At the HSE06//r2SCAN+rVV10 level, pristine rutile SnO2(110) after substitution of 2 Br for each of 3.1 O/nm² (1.29 nm² surface cell) (remark: sensitive to the slab's thickness) shows a highest occupied energy level in the top half of the slab with respect to vacuum of -7.54 eV and a LUMO level of the upper half of the slab relative to vacuum of -5.40 eV.
According to TASK on r2SCAN geometries, tin-doped BP (F-43m) with a dopant concentration of 6.7×10²⁰ atoms/cm³ (1.56% of the boron replaced) (periodically repeated neutral dopants, lattice constants fixed at the undoped r2SCAN values, no SOC) (remark: the same calculation in HSE06 missed its lab check) has a calculated change in E_g on adding as many electrons to the undoped host in jellium of -0.010 eV, a m*_e,opt of the undoped host at matched carrier density with jellium compensation of 0.352 m_e and a bare plasma energy of the jellium-doped host at the same electron density of 1.62 eV.
At the r2SCAN+rVV10 level, the reaction O-H* + Zr(NMe2)4 → O-Zr(NMe2)3* + HNMe2 (first ligand exchange) on monoclinic ZrO2(-111), hydroxylated with 2.3 nm⁻² terminal OH, 2.3 nm⁻² bridging OH and 2.3 nm⁻² H2O (1.33 nm² surface cell) (remark: other bonds change too) shows a zero-point correction to E_a from the adsorbed state of -0.05 eV, a zero-point correction to E_TS, with the separated reactants as the zero of energy of -0.04 eV, a ZPE contribution to the adsorption energy of the precursor state before reaction of 0.01 eV and a zero-point energy correction to the reaction energy from the separated reactants to the separated products of 0.00 eV.
At the r2SCAN (VASP) level, hafnium on a gold site at a coherent twin boundary (CTB) on (111) in Au in Fm-3m, No. 225 (remark: not checked against measurements) shows a segregation energy at the site closest to the fault plane (negative = bound) of 0.040 eV and a ΔE_seg (most favorable site near the fault, negative = segregation favored) of -0.008 eV.
According to r2SCAN ΔSCF, a Zn atom (neighbours O at 1.87, 1.94, 1.97 and 2.03 Å; nearest metal Zn at 2.77 Å; 3.44 Å from the defect) at an O vacancy (charge +2; the missing O was bonded to 1 In and 3 Zn; nearest metals Zn at 1.9 Å, Zn at 2.1 Å, In at 2.5 Å, Zn at 2.6 Å and Zn at 3.1 Å) in In-Ga-Zn oxide (amorphous, 2:1:3 metal atomic ratio) (remark: not checked against measurements; a learned potential made the glass; without the cell's charged background, about 0.2 eV higher per unit of positive charge) has a ΔE_B(Zn 2p) with respect to the pristine-film Zn average of -0.39 eV.
At the G0W0@ωB97X-D3(BJ)//ωB97X-D3(BJ) level, gaseous GeF4(NCMe) (name: (acetonitrile)tetrafluorogermanium) shows an ionisation energy of occupied level 7, counted from the highest, degenerate levels grouped of 17.1 eV, an ionisation energy of occupied level 8, counted from the highest, degenerate levels grouped of 17.4 eV, an ionisation energy of occupied level 9, counted from the highest, degenerate levels grouped of 17.4 eV and an ionisation energy of occupied level 10, counted from the highest, degenerate levels grouped of 18.8 eV.
According to rev-vdW-DF2, HI adsorbed on silicon-terminated NbSi2(10-12) after deposition of 9.8 at./nm² of silicon (surface cell area 1.53 nm²) (remark: an adsorbed state may be short-lived) has a net atoms-in-molecules (AIM) charge of the adsorbate of -0.02 e, a work function shift upon adsorption of -0.04 eV and a highest harmonic vibrational frequency of the adsorbate of 2090 1/cm.
According to DD-r2SCAN, Ca at the Hf position adjacent to Ta at the Hf position in baddeleyite-type HfO2 (most favourable atomic arrangement for each defect charge) (remark: the pair may not be bound; not checked against measurements) has a relaxation volume for q = -3, E_F at the VBM of 13.8 Å³ and a relaxation volume of the defect with charge -3, electron chemical potential at the CBM of 10.1 Å³.
At the DFT-r2SCAN level, interstitially incorporated Co in amorphous GeO2 (defect charge +2, ensemble average over cells) (remark: a learned potential made the glass) shows an atoms-in-molecules charge of Co at the migration TS of 1.42 e, a total magnetisation at the diffusion saddle point of 3 μB, a distance from Co to its nearest atom at the transition state of migration of 1.96 angstrom and an elastic strain energy of the glass network at the migration transition state of 2.11 eV.
According to DFT-r2SCAN, Zn diffusing by the vacancy mechanism in Mo2C in Pbcn, No. 60 (Mo-site substitution plus Mo vacancy, a < c < b cell convention) (remark: this method missed its lab check) has a Q at fixed vacancy concentration of 2.50 eV.
At the PBEsol at r2SCAN's lattice level, As at the Si position adjacent to interstitial N in 4H-SiC in P63mc, No. 186 (4H polytype, charge +1, C1 symmetry, local vibrational mode: the highest of 4, mainly a stretch of C-N) shows a mode frequency (harmonic) of 1389 1/cm.
According to rev-vdW-DF2, H2O* on Ir(111) with C5H5 preadsorbed at 1.9 nm⁻² (surface cell area 1.61 nm²) (remark: the layer rearranges into a lower form than its reference) has a d(O–H) in the adsorbate of 0.98 angstrom.
According to HISS, C at the O position adjacent to interstitial Li in α-quartz SiO2 in P3221, No. 154 (total magnetic moment 1 μB for q = +2 and 2 μB for q = +1, metastable configuration at q = +2) (remark: one charge is never the lowest (negative U); it has rearranged away from the named sites; the pair isn't bound at some charges) has a mass-weighted displacement ΔQ between charge states +2 and +1 of 5.77 amu^½ Å and a largest atomic displacement between the +2 and +1 charge states of 1.75 angstrom.
At the binary-encounter-Bethe (BEB) theory on G0W0 levels//ωB97X-D3(BJ) level, gaseous SiEt2Cl2 (name: dichlorodiethylsilane) (remark: not checked against measurements) shows a total ionisation cross section σ_ion for 100 eV electrons of 20.9 Å², a total ionisation cross section σ_ion for 200 eV electrons of 16.2 Å², a total ionisation cross section σ_ion for 500 eV electrons of 9.28 Å² and a total ionisation cross section σ_ion for 1000 eV electrons of 5.57 Å².
At the DFT-r2SCAN level, Bi at the Nb position in Nb2N in P-31m, No. 162 (remark: not checked against measurements) shows a solution energy of Bi relative to bulk Bi and bulk Nb of 4.90 eV.
According to LAK on r2SCAN geometries, a Zn atom (bonded to 4 O at 1.88 to 2.12 Å) in In-Ga-Zn oxide (amorphous, 3:2:1 metal atomic ratio) (pristine, quenched model 6) (remark: such values missed their lab check; a learned potential made the glass) has a ⁶⁷Zn NMR quadrupolar coupling parameter C_Q of 30.3 MHz.
At the LAK on r2SCAN geometries level, an O atom (bonded to 3 Ga; 2.86 Å from the defect) at interstitial H (charge -1; as H on metal; nearest metals Ga at 1.6 Å, Ga at 2.0 Å, Ga at 3.1 Å, Ga at 3.6 Å and Ga at 3.6 Å) in amorphous Ga2O3 (remark: such values missed their lab check; a learned potential made the glass; usually not the lowest form at this charge) shows a ¹⁷O quadrupolar coupling constant C_Q of 5.07 MHz.
At the rev-vdW-DF2 level, CH3CCH/Ti5Si3(0001) with mixed Si/Ti termination (remark: this method missed its lab check on binding energies; the program warned about an electronic state) shows a harmonic ΔG_ads at 200 °C, 10 Pa of -2.95 eV, a harmonic ΔG_ads at 300 °C, 10 Pa of -2.67 eV and a harmonic ΔG_ads at 400 °C, 10 Pa of -2.39 eV.
At the DFT-HSE06 level, Re at the Mg position in ordered Mg0.5Zn0.5Se in P-4m2, No. 115 (ordered phase of the alloy) (remark: a further charge may be stable) shows a lowest thermodynamically stable charge state of 0.00 e.
According to harmonic transition-state theory on optB88-vdW//rev-vdW-DF2, the reaction Zn(iPr-amd)(C2H5)* → Zn(iPr-amd)* + C2H5* on Co(0001) (iPr-amd: N,N'-diisopropylacetamidinate) (remark: the same calculation in rev-vdW-DF2 missed its lab check on barriers) has a log10 of the rate constant of the forward reaction in s⁻¹ at 200 °C of 7.1, a log10 of the rate constant of the forward reaction in s⁻¹ at 300 °C of 8.0, a log10 of the rate constant of the forward reaction in s⁻¹ at 400 °C of 8.6, a log10(k_rev/s⁻¹) at 300 °C, per site at unit coverages of 7.8 and a log₁₀ of the surface reaction probability per collision from the gas phase at 300 °C of 0.0.
According to rev-vdW-DF2, cyclo[CCCHCHCHCH] adsorbed on a Si/Ti-terminated C54-TiSi2(131) slab (axes a < b < c) has a d_min(C–Si), adsorbate C to surface Si of 1.89 angstrom, a d_min(C–Ti), adsorbate C to surface Ti of 2.22 angstrom and a longest C–C bond in the adsorbed species of 1.44 angstrom.
According to HISS, interstitial O near the interface of amorphous SiO2 on amorphous InGaZnO4 (model 2) (5.2 Å into the amorphous InGaZnO4 from interface 2, bonded to 1 O at charge +2, bonded to 1 Si + 2 Zn at charge -2) (remark: one site in one model; shallow levels aren't counted; the defect moves or rebonds away from this site; its depth differs with its charge) has a preferred charge state for a Fermi level at the valence band top of amorphous InGaZnO4 of 2 e and a stable charge state at the CBM of amorphous InGaZnO4 of -2 e.
According to r2SCAN ΔSCF on r2SCAN+rVV10 geometries, a surface S atom (bonded to Ge, and to Si of the adsorbate; 0.1 Å above the adsorbate-free surface's top heavy atom) beside the adsorbed product of the step S-H* + SiH3(NiPr2) → S-SiH3* + HNiPr2 on Ge(100)(2×1) with 0.5 ML SH and 0.5 ML H paired on each dimer, with SH confined to one side of the row (adsorbate coverage of 0.78 per nm²) (remark: its lab check passed, but had no case like this; the product may have lower forms) has a S 2p3/2 binding energy (referenced to the vacuum level of the adsorbate-free surface, calibrated to one measured line) of 166.87 eV.
At the r2SCAN ΔSCF level, an O atom (neighbours In at 2.04 Å (which has 5 O), In at 2.08 Å (6 O), In at 2.10 Å (4 O); 2.67 Å from the defect) at an O vacancy holding one H (charge -1; as H on metal; the missing O was bonded to 2 In and 2 Zn; nearest metals Zn at 1.7 Å, In at 1.9 Å, Zn at 2.2 Å, In at 2.4 Å and Zn at 3.3 Å) in In-Ga-Zn oxide (amorphous, 3:1:1 metal atomic ratio) (remark: not checked against measurements; a learned potential made the glass; it may ionize in a larger cell; metals trap two of the electrons, and in HSE06 such forms are almost never as stable as charge +1; without the cell's charged background, about 0.2 eV higher per unit of positive charge) shows a ΔE_B(O 1s) with respect to the pristine-film O average of -0.57 eV.
According to r2SCAN on r2SCAN+rVV10 geometries, the reaction Si-O + HCl → Si-Cl + H-O of one molecule with one Si-O bond in amorphous SiOCN with 11 at.% H (Si40O40N18C10H14 model) (local geometry of one site picked for low-energy transition and final states: 1.63 Å bond from the attacked Si (4 O ligands) to the leaving O (bound to 2 Si, 144° apart)) (remark: not checked against measurements; the glass is a bond-switching model) has a pre-reaction complex (PRC) formation energy from the free gas molecule and the empty glass host of -0.28 eV.
At the ωB97M-V/C-PCM//B3LYP-D4 level, the breaking of the Y-O bond in a cluster model of Y2O3, Y(OH)2(H2O)-OY(OH)2(H2O), on reaction with HCl in the aqueous phase (pathway with the new ligand coordinating to the metal first, 3 additional explicit waters, preformed etchant complex at 1 mol/L) (remark: this method missed its lab check; includes the metal's uptake of water; the metal may hold too few waters; forms with a further bridge, which can be much lower, were left out) shows a Gibbs energy with respect to the infinitely separated reactants of the intermediate with the bond intact and a new group other than water coordinated to the metal at 25 °C of -213.4 kJ/mol and a Gibbs free energy of the product complex relative to the separated reactants at 25 °C of -159.3 kJ/mol.
At the transition-state theory on rev-vdW-DF2//r2SCAN+rVV10 level, the reaction Te (adatom) + P (top layer) → Te (top layer) + P (adatom) (an adatom's exchange into the top layer) on InP(110) surface without adsorbates (1.47 nm² surface cell) (remark: not checked against measurements) shows a log10(k/s⁻¹) at 400 °C of 6.1, a log10(k/s⁻¹) at 550 °C of 7.3 and a log10(k/s⁻¹) at 700 °C of 8.2.
According to r2SCAN+rVV10, the (0001) surface of PtSe2 in P-3m1 (1T polytype, 21.2 Å slab, relaxed in the 1×1 cell, cut between atomic planes 2.70 Å apart, with Se outermost on both sides) has a workfunction of 4.9 eV.
At the r2SCAN+rVV10//rev-vdW-DF2 level, the reaction MoI4(g) + 12 SiHCl3(g) → MoSi2(s) + 6 SiCl4(g) + 4 SiCl3I(g) + 6 H2(g) (remark: this method missed its lab check, putting depositions too far uphill) shows a ΔE_rxn (electronic) of -2.55 eV, a Gibbs free energy of reaction at 200 °C and 1 bar partial pressure of each gas of -3.45 eV, a Gibbs free energy of reaction at 300 °C and 1 bar partial pressure of each gas of -3.59 eV and a Gibbs free energy of reaction at 400 °C and 1 bar partial pressure of each gas of -3.73 eV.
At the PBEsol on r2SCAN geometries level, the recoil ejection of Zn(OH2) from the surface of rearranged amorphous InGaZnO4 with OH, then modified by adding 5.2 HF per nm² (kick away from the surface along its normal, on Zn(OH2) as a whole, 2 Zn-O and 2 Zn-F anchoring bonds, Zn 2.09 Å below the topmost atom, 1.16 nm² cell, 0 K) (remark: not checked against measurements; a learned potential made the glass) shows a neutral Zn(OH2) removal energy at frozen geometry of 9.56 eV.
At the r2SCAN+rVV10 level, a C atom (in a molecule with no bond to the surface; bonded to H and 2 C; one of 5 alike) of intact adsorbed benzaldehyde on hydroxylated α-Al2O3(0001), with 15.3 bridging OH per nm² (coverage 0.73 per nm²) shows an interatomic distance between bonded C and H atoms of 1.08 angstrom, a shortest C–C bond length of 1.39 angstrom, a maximum C–C bond length of 1.40 angstrom and a Δz above the uppermost heavy atom of the adsorbate-free surface of 3.0 angstrom.
At the r2SCAN with half a core hole level, an O atom (neighbours Zn at 1.88 Å (which has 5 O), Zn at 1.90 Å (4 O), In at 2.05 Å (5 O)) in indium zinc oxide (amorphous, 2 In per 1 Zn) (quenched sample no. 8, free of defects, convolved with a 1 eV broadening function, energies calibrated on the observed peak of ZnO) (remark: not checked against measurements; a learned potential made the glass) shows an O K-edge absorption intensity at the top of peak 1 of 5 (as a cross section) of 0.65 Mb, an O K-edge absorption cross section at the 2nd of 5 peaks of 1.00 Mb, an oxygen K-edge X-ray absorption cross section at peak 3 of 5 of 0.79 Mb, a σ_abs at the 4th of 5 O K-edge maxima of 0.46 Mb and a σ_abs at the 5th of 5 O K-edge maxima of 0.45 Mb.